DFT results

We ran GGA-PBEsol on randomly placed S atoms on Ru sites in Ru (P63/mmc) (3.1 per 100 lattice sites) and found that its density of states at the Fermi level is 0.82 states/(eV atom).
We ran GGA-PBEsol on a-Ni<sub>5</sub>Al<sub>3</sub> (melt-quenched, spin-polarised run started ferromagnetic) (remark: a learned potential made the glass) and found that its density of states at the Fermi level is 0.60 states/(eV atom) and its energy above the Cmmm crystal is 0.173 eV/atom.
When a-Ti<sub>36</sub>W<sub>24</sub>N<sub>40</sub> (liquid-quenched) is calculated with GGA-PBEsol (remark: its elements have begun to separate, so it may depend on the cell's size; a learned potential made the glass), the density of states at the Fermi level is 0.48 states/(eV atom).
We ran r²SCAN on PBEsol geometries on a random distribution of Ga on the Al sublattice of cubic Al<sub>3</sub>Sc (Pm-3m) (33% of Al sites, equivalent to 25.0 per 100 total lattice sites) and found that its density of states at the Fermi level is 0.32 states/(eV atom).
When a free-standing [100] nanowire (d = 0.81 nm) of tetragonal Al<sub>3</sub>Hf (I4/mmm) (D022, Al<sub>9</sub>Hf<sub>3</sub> per repeat unit, i.e. 12 atoms) is calculated with r²SCAN (remark: magnetic here, unlike the bulk, perhaps spuriously; functionals differ widely on its moments; another spin state competes), the density of states at the Fermi level is 0.515 states/(eV atom).
We ran PBEsol on rescaled r²SCAN geometries on a free-standing 2.94 nm thick (11-20) film of TaN (P-6m2) (20 atomic layers) and found that its density of states at the Fermi level is 0.149 states/(eV atom).
We ran GGA-PBEsol on randomly placed Ar atoms on Ta sites in Ta (Im-3m) (6.0 per 100 lattice sites) (remark: many defects may have changed form on relaxing) and found that its density of states at the Fermi level is 1.1 states/(eV atom).
When an unsupported (111) film with a thickness of 3.01 nm, made of tetragonal TiAl (P4/mmm) (13 atomic layers thick, indices refer to the four-atom unit cell) is calculated with r²SCAN (remark: magnetic here, unlike the bulk, perhaps spuriously; functionals differ widely on its moments), the density of states at the Fermi level is 0.692 states/(eV atom).
When a-Ir<sub>30</sub>Ta<sub>45</sub>N<sub>25</sub> (liquid-quenched) is calculated with GGA-PBEsol (remark: a learned potential made the glass), the density of states at the Fermi level is 0.49 states/(eV atom).
When a random distribution of Ir on the Al sublattice of cubic Al (Fm-3m) (defect-to-lattice-site ratio 12.0:100) is calculated with LDA on PBEsol geometries, the density of states at the Fermi level is 0.35 states/(eV atom).
We ran r²SCAN on a free-standing 0.87 nm diameter [111] nanowire of RuSi (Pm-3m) (24 atoms per repeat, as Ru12Si12) and found that its density of states at the Fermi level is 0.568 states/(eV atom).
When a random distribution of Mo on the Si sublattice of tetragonal MoSi<sub>2</sub> (I4/mmm) (starting from ferromagnetic order, with defects on 9% of silicon positions, or 5.8 out of 100 sites in the crystal) is calculated with LDA on PBEsol geometries (remark: run without spin, though such a defect may be magnetic; relaxed without spin), the density of states at the Fermi level is 0.27 states/(eV atom).
We ran PBEsol on rescaled r²SCAN geometries on an unsupported (001) film with a thickness of 1.14 nm, made of tetragonal TaP (I4<sub>1</sub>md) (8-atomic-layer slab, asymmetric termination, ordered H adsorption on the Ta-terminated top side at a coverage of 9 × 10¹⁴ atoms/cm²) and found that its N(E<sub>F</sub>) per atom of the conductor is 0.445 states/(eV atom).
We ran r²SCAN on a free-standing [110] nanowire (d = 0.86 nm) of cubic Nb<sub>3</sub>Al (Pm-3n) (24 atoms per unit cell, composition Al<sub>6</sub>Nb<sub>18</sub>) (remark: magnetic here, unlike the bulk, perhaps spuriously; functionals differ widely on its moments) and found that its density of states at the Fermi level is 0.527 states/(eV atom).
When randomly placed Mo atoms on Al sites in CuAl2 (I4/mcm) (6.2 per 100 lattice sites, or 9% of the Al sites) is calculated with r²SCAN on PBEsol geometries, the density of states at the Fermi level is 0.35 states/(eV atom).
When an unsupported (110) film with a thickness of 0.42 nm, made of cubic OsAl (Pm-3m) (thickness of 2 atomic planes) is calculated with RPBE on rescaled r²SCAN geometries, the density of states at the Fermi level is 1.16 states/(eV atom).
When amorphous Mo48Si12N40 (melt-quenched) is calculated with GGA-PBEsol (remark: a learned potential made the glass), the density of states at the Fermi level is 0.47 states/(eV atom).
When an unsupported (10-10) film with a thickness of 0.72 nm, made of hexagonal Re (P6<sub>3</sub>/mmc) (6 atomic layers thick, outermost Re layer on each side 0.80 Å from the subsurface layer before relaxation) is calculated with PBEsol on rescaled r²SCAN geometries, the density of states at the Fermi level is 1.01 states/(eV atom).
We ran GGA-PBEsol on an unsupported (10-10) film with a thickness of 2.98 nm, made of hexagonal Co (P6<sub>3</sub>/mmc) (28 atomic layers thick, outermost Co layer on each side 0.71 Å from the subsurface layer before relaxation) (remark: a lower magnetic state may have been missed) and found that its density of states at the Fermi level is 0.850 states/(eV atom).
We ran RPBE on rescaled r²SCAN geometries on a free-standing [10-10] nanowire (d = 0.46 nm) of hexagonal Al<sub>3</sub>Ir (P6<sub>3</sub>/mmc) (8 atoms per unit cell, composition Al<sub>6</sub>Ir<sub>2</sub>) (remark: partly reconstructed from the ideal cut) and found that its density of states at the Fermi level is 0.936 states/(eV atom).
When amorphous Ti48Si12O40 (melt-quenched) is calculated with GGA-PBEsol (remark: a learned potential made the glass), the density of states at the Fermi level is 0.54 states/(eV atom).
When a free-standing [110] nanowire (d = 0.6 nm) of cubic TaC (Fm-3m) (8 atoms per unit cell, composition Ta<sub>4</sub>C<sub>4</sub>) is calculated with PBEsol on rescaled r²SCAN geometries, the electronic DOS per atom at the Fermi energy (smearing applied, Fermi energy in the bandgap) is 0.168 states/(eV atom).
When a free-standing [110] nanowire (d = 0.97 nm) of cubic OsSi (Pm-3m) (24 atoms per unit cell, composition Os<sub>12</sub>Si<sub>12</sub>) is calculated with PBEsol + non-self-consistent spin-orbit coupling on rescaled r²SCAN geometries, the density of states at the Fermi level is 0.503 states/(eV atom).
When a random distribution of Re on the W sublattice of cubic W (Im-3m) (defect-to-lattice-site ratio 25.0:100) is calculated with r²SCAN on PBEsol geometries, the density of states at the Fermi level is 0.63 states/(eV atom).